LiNaK$_{4}$B$_{2}$P$_{4}$ [Cm] was studied in PBEsol+D3, where its computed band gap equals 1.76 eV.
Within HSE06+D3(BJ), Sb3Ga3N5As [P3m1] is found to have a computed band gap of 0.00 eV.
MnAl2PbO6 [R3] was studied in HISS (remark: not the ground state), where its computed band gap equals 2.35 eV.
Within optB88-vdW, NaF$_{5}$ [I4$_{1}$/amd] is found to have a computed band gap of 0.97 eV.